First-principles data

When R3m InGaZnO₄ with 25% of the Ga atoms replaced by Sb (3.1×10²¹ cm⁻³) (Ga and Zn on separate crystal planes, periodically arranged neutral dopants, cell fixed to the undoped r2SCAN one, site point group m, spin-orbit interaction omitted) is calculated with TASK on r2SCAN geometries (remark: not checked against measurements), the average energy of the Sb p-derived conduction-band level, referenced to the valence band maximum is 4.18 eV, the bottom of the Sb p level in the conduction band (above the valence band edge) is 3.55 eV, the maximum energy of the Sb p level in the conduction band, relative to the valence band maximum is 4.96 eV, the Sb p-level occupancy in the conduction band is 0.0 % and the share on Sb of the Sb p level in the conduction band is 39 %.